First-principles data

Crystal; Space group; Case; Method; Result; experimental value
CaMn2Si2; I4/mmm; -; PBE; "mass density 4.23 g/cm3; E_compound − E_competing phases 25 meV/atom; atomization energy per atom 4.17 eV/atom; Fermi-level density of states 0.45 per eV per atom"; -
Ba2SrAlO4F; P4/nmm; -; r²SCAN; E_form -3.17 eV/atom; -
lithium hafnate; C2/c; -; PBE; E_form -2.77 eV/atom; formation enthalpy = -1774 kJ/mol, or -3.0644 eV/atom (monoclinic, 298 K)
RaFe2As2; I4/mmm; -; r²SCAN; net magnetic moment μ 0.00 μ_B/atom; -
HfRe; Pm-3m; partner: sapphire(0001); r²SCAN; W_adh with a sapphire (0001) substrate from r²SCAN 2.99 J m⁻²; -
ZrOs; Pm-3m; partner: sapphire(0001); r²SCAN; W_adh with a sapphire (0001) substrate from r²SCAN 3.07 J m⁻²; -
NaLiFe2O4; I-4; -; r2SCAN+U; V/N 12.3 Å^3/atom; -
BaSrAlF7; P4/nmm; -; r²SCAN; V/N 14.3 Å^3/atom; -
Mn2Co4SiB; P4/mmm; -; r²SCAN; "lattice mismatch strain on Si(001) (best symmetry-preserving match) 0.1 %; minimum matching area on Si(001) within 2% lattice mismatch 15 Å²; misfit strain for the best simple symmetry-preserving match to Si(001) 0.1 %; epitaxial strain on Si(001) (best simple match) 0.1 %"; -
B2 LuIr; Pm-3m; partner: sapphire(0001); r²SCAN; "W_adh with a sapphire (0001) substrate from r²SCAN 1.36 J m⁻²; wetting ratio on sapphire(0001) (r2SCAN) 0.37; interface energy γ_int on (0001) sapphire from r²SCAN 2.34 J m⁻²"; -
BaFe2P2; I4/mmm; -; r²SCAN; "lattice mismatch strain on Fe(001) (best symmetry-preserving match) 4.0 %; minimum matching area on Fe(001) within 2% lattice mismatch 74 Å²; epitaxial strain on Fe(001) (best simple match) 4.0 %"; -
SrZn(CO3)2; P-42_1m; -; HSE06; calculated direct gap Eg^dir 5.61 eV; -